* AgGaSe2O8 [C2/m], -1% biaxial strain in the (001) plane: r2SCAN minimum optical phonon frequency ω_min at the Γ point (imaginary modes negative) 48.36 cm^-1, direction-averaged optical dielectric constant 3.306, directionally averaged long-wavelength refractive index 1.818
* MgPbAsP [I212121]: DD-RSH-CAM calculated bandgap 0.6 eV